Simulation summary

[DFT (r2SCAN)] lanthanum zirconium germanide LaZrGe (space group I4/mmm, tetragonal): density of states at the Fermi level = 0.61 per eV per atom
[r²SCAN+U] BiMnO3 (bismuth manganite) (space group Cc, monoclinic): density of states at the Fermi level = 0.072 per eV per atom
[r²SCAN+rVV10] Cu2Sb2S5 (space group C2/m, monoclinic): density of states at the Fermi level = 0.55 per eV per atom
[DFT (r2SCAN)] Sr2CaPd7Pt2 (space group R-3m): density of states at the Fermi level = 0.81 per eV per atom